DFT results

Q: What does rev-vdW-DF2 give for Si2H6* → SiH3SiH2* + H* on Rh(111) precovered with 4.0 Cl/nm² (1.01 nm² of surface per periodic cell) (remark: not checked against measurements; it may split as it lands; a bond is so stretched that an adsorbate may be little more than its pieces; an adsorbed state may be short-lived)?
A: The ΔE_rxn (species adsorbed separately) is -3.22 eV.